When Mn2GeO6 in No. 162 is calculated with DFT-r2SCAN, the D_calc is 5.71 g/cm³, the energy above the convex hull of competing phases is 74 meV per atom and the cohesion energy is 4.91 eV per atom. When PtAgKF6 in No. 156 is calculated with DFT-r2SCAN, the magnetic moment is 0.0 μ_B/atom. When AgK2AsSe4 in No. 70 is calculated with DFT-PBE, the D_calc is 3.78 g/cm³, the energy above the convex hull of competing phases is 20 meV per atom and the cohesion energy is 2.79 eV per atom. When Mn2CuSb2 in P-6m2 is calculated with r2SCAN+rVV10, the heat of formation is 0.0 eV per atom. When Mn3Cs4F12 in No. 65 is calculated with r2SCAN+U (remark: the magnetic order is undecided), the maximum on-site magnetic moment is 4.21 Bohr magnetons and the magnetization is 0.00 T. When Pb9Cs4 in No. 107 is calculated with DFT-PBE, the cell volume per atom is 50 Å3/atom. We ran r2SCAN+D4 on AgPS3 in C2/m and found that its D_calc is 3.33 g/cm³ and its energy above the convex hull of competing phases is 53 meV per atom. We ran DFT-r2SCAN on NiMoAs2 in No. 11 and found that its magnetic moment is 0.0 μ_B/atom. We ran DFT-r2SCAN on OsAgF6 in No. 132 and found that its cell volume per atom is 14 Å3/atom. When SnMg2F6 in No. 162 is calculated with DFT-r2SCAN, the magnetic moment is 0.0 μ_B/atom. When NH4PCl4 in No. 2 is calculated with r2SCAN+D4, the magnetic moment is 0.0 μ_B/atom. We ran DFT-r2SCAN on Ir4GdSi in No. 65 and found that its heat of formation is -0.6 eV per atom. When Fe2SrO4 in No. 46 is calculated with r2SCAN+U, the maximum on-site magnetic moment is 3.66 Bohr magnetons, the magnetization is 0.00 T and the min(E_non-FM) − E_FM is -309.7 meV per magnetic atom. When TcMnF6 in No. 102 is calculated with DFT-r2SCAN, the heat of formation is -2.6 eV per atom. When Na2TiTeO6 in P21/c is calculated with DFT-r2SCAN, the cell volume per atom is 11 Å3/atom. When BeMn2B2 in No. 65 is calculated with DFT-r2SCAN, the D_calc is 5.59 g/cm³, the energy above the convex hull of competing phases is 67 meV per atom, the cohesion energy is 4.86 eV per atom and the density of states at the Fermi energy is 0.30 per eV per atom. We ran DFT-r2SCAN on TiEuBO5 in No. 15 (remark: the magnetic order is undecided) and found that its maximum on-site magnetic moment is 5.93 Bohr magnetons, its magnetization is 0.83 T and its min(E_non-FM) − E_FM is 1 meV per magnetic atom. We ran DFT-r2SCAN on Ru2Gd3Si3 in No. 63 and found that its cell volume per atom is 20 Å3/atom. When YLiTe2 in No. 113 is calculated with r2SCAN+rVV10, the heat of formation is -1.5 eV per atom. When AgSeO4 in C2/c is calculated with DFT-r2SCAN, the cell volume per atom is 13 Å3/atom. When YCoSi3 in I4mm is calculated with DFT-PBEsol, the cell volume per atom is 15 Å3/atom. We ran DFT-r2SCAN on MnTlCl4 in No. 148 and found that its magnetic moment is 0.7 μ_B/atom. We ran DFT-r2SCAN on Al9KO14 in No. 14 and found that its magnetic moment is 0.0 μ_B/atom. We ran r2SCAN+U on WMoF6 in P4/mmm and found that its D_calc is 4.67 g/cm³ and its energy above the convex hull of competing phases is 30 meV per atom.